Computed values

compound & space group & method & remark & result \\
\hline
Sc$_{2}$K$_{4}$Si$_{2}$O$_{9}$ & C2, no. 5 & DFT (r2SCAN) & - & formation energy -2.8 eV per atom \\
NaLi3N & P3m1 & r2SCAN+rVV10 & - & magnetization M 0.0 μB/atom \\
Lu$_{2}$Te$_{3}$ & Fddd, no. 70 & r2SCAN+rVV10 & without LO-TO splitting & maximum zone-center phonon frequency (no LO-TO splitting) 161 1/cm \\
Pd$_{5}$Sr & P6/mmm, no. 191 & r2SCAN, for the best-conducting or the mean polarisation & above a zero of ε1 at 0.94 eV that is too damped to count & lowest plasmon energy (best-conducting or mean polarization) 7.56 eV \\